Simulation summary

optB88-vdW run on La2PI2 (space group P-3m1), sheet, 2 layers finished: work function = 4.55 eV
GGA-PBE run on Ga3PAsSb (space group Imm2, no. 44), (100) surface, t_film = 6.2 Å (remark: doubtful) finished: work function = 4.66 eV
GGA-PBEsol run on Mo5As4 (space group I4/m, no. 87), (110) surface, t_film = 20.3 Å finished: work function = 4.21 eV
GGA-PBE run on Ru, (0001)-oriented slab, approximately 9 Å thick, with Mo on the outermost Ru sites finished: work function = 4.95 eV
rVV10 run on 3R-MoSSe, two-dimensional structure, 3-layer stack (remark: doubtful) finished: work function = 3.86 eV
rev-vdW-DF2 run on WMoSi4 (space group Cmme, no. 67), (110) surface, t_film = 7.8 Å finished: work function = 5.02 eV
DFT-LDA run on Pb2SSe (space group R-3m, no. 166), (11-20) surface, t_film = 6.4 Å (remark: doubtful: the cell's symmetry or starting geometry may have kept it from a lower structure) finished: work function = 4.44 eV
GGA-PBE run on Ba2PdO3 (space group Immm, no. 71), (100) surface, t_film = 7.7 Å finished: work function = 1.98 eV